theta-Al2O3, H(i)-Hf(Al), charge -1, spin 1/2, on the Al site with 6 O at a mean 1.93 Å, about Cs symmetry, nucleus: O with 3 Al at 1.86 to 1.94 Å and 1 Hf at 2.10 Å, 2.1 Å from the atom with the most spin by r2SCAN on HSE06 geometries (remark: in a test radical the isotropic part was over 25% off the all-electron value) -> isotropic ¹⁷O hyperfine coupling a -64.3 MHz, axial ¹⁷O hyperfine coupling b (A∥ = a + 2b) -11.7 MHz
wurtzite GaN, Mg(Ga) defect, charge -1, C3v symmetry by r2SCAN -> mean distance from Mg to 4 N neighbours (for the defect's Mg) 2.031 Å, net spin moment 0 μB
oxygen interstitial (O_i) in amorphous In-Ga oxide with In:Ga = 1:1, at a site where it rests at charge 0 as a peroxide ion, with O bonded to Ga at 1.90 Å, In at 2.18 Å, In at 2.53 Å, and O bonded to In at 2.13 Å, In at 2.43 Å, Fermi level at the conduction band minimum, against ½O2 by HISS (remark: a learned potential made the glass; not checked against measurements, and a related check on crystals missed; a single hole may be bound too weakly; one site in one model; a lower form of another sort isn't counted) -> formation energy (charge -1) 0.16 eV
a-GaZnO (Ga:Zn = 1:2), O atom (bonded to 1 Ga and 2 Zn; 3.19 Å from the defect) at interstitial H (charge +1; as a hydroxyl; nearest metals Ga at 2.2 Å, Ga at 2.4 Å, Zn at 2.5 Å, Zn at 2.7 Å and Zn at 2.9 Å) by LAK on r2SCAN geometries (remark: such values missed their lab check; a learned potential made the glass) -> quadrupole coupling C_Q of ¹⁷O 3.79 MHz